Q: What does r2SCAN meta-GGA give for an In atom (bonded to 6 O; 3.23 Å from the defect) at an O vacancy holding one H (charge -1; as H on metal; the missing O was bonded to 2 Ga and 1 Zn; nearest metals In at 2.0 Å, In at 2.1 Å, In at 2.4 Å, Ga at 2.8 Å and Ga at 3.5 Å) in amorphous InGaZnO4 (a-InGaZnO4) (remark: such values missed their lab check, which had only other elements; a learned potential made the glass; it may ionize in a larger cell; metals trap two of the electrons, and in HSE06 such forms are almost never as stable as charge +1)?
A: The C_Q(¹¹⁵In) is 169 MHz and the quadrupolar asymmetry parameter ηQ is 0.72.